{"formula": "Mn2FeCr3O8", "sg": "R-3m", "case": "(01-12) facet", "xc": "r2SCAN+U", "remark": "may be polar", "surface energy [J/m²]": 1.65}
{"formula": "AgAuAl2O4", "sg": "P-6m2", "case": "(11-20) facet", "xc": "r2SCAN meta-GGA", "surface energy [J/m²]": 1.39}
{"formula": "Ag3AuTe2", "sg": "I4_132", "case": "(310) facet", "xc": "r2SCAN+rVV10", "remark": "perhaps lowered by a distortion", "surface energy [J/m²]": 0.57}
{"formula": "NdCo4Ga", "sg": "P6/mmm", "case": "(10-10) facet", "xc": "r2SCAN meta-GGA", "surface energy [J/m²]": 1.58}